Simulation summary

Task: estimate the PBE result for vacancy-ordered double perovskite cesium hexachlorotitanate(111) (17.6 Å thick).
Answer: EA 4.28 eV

Q: What does LDA give for a (110) film of AgGaS2 (about 8 Å thick (on the ordered crystal's own axes), with Te for the outermost S)?
A: The EA is 4.20 eV.

Q: What does PW91 give for Cs3Rb3Au2Ge8 (space group Pmm2)?
A: The electron band mass is 0.55 m_0.

Q: What does revPBE give for YCoNi4 (space group Cmmm)?
A: The magnetic moment per atom is 0.45 μB per atom.